formula	space group	system	method	remark	specific surface energy [J m-2]
GeMoSi	I4mm	(110) facet, thickness t = 11.6 Å	PET-OMat-S (machine-learned potential)	-	1.7
CoFe	C2/m	(100) facet, thickness t = 12.7 Å	MEAM (force field)	-	2.4
BiTaTe4	Pmn21	(100) surface, 7.7 Å film	PBE	doubtful: it includes the strain energy of another functional's geometry	0.1
AlAsBiGa	R3m	(11-20) facet, thickness t = 8.4 Å	PBE+D4	doubtful: it includes the strain energy of another functional's geometry	0.6
Cd2MgSeTe2	P3m1	(11-20) surface, 9.1 Å film	PBEsol	doubtful: it includes the strain energy of another functional's geometry	0.3
CoSiTi	Pnma	(100) facet, thickness t = 6.1 Å	r2SCAN	doubtful: it includes the strain energy of another functional's geometry	2.7
TaMo	Cmmm	(100) surface, 4.9 Å film	EAM (force field)	-	2.5
Ru2GeSi	P21	(001) surface, 9.5 Å film	vdW-DF-cx	doubtful: it includes the strain energy of another functional's geometry	2.6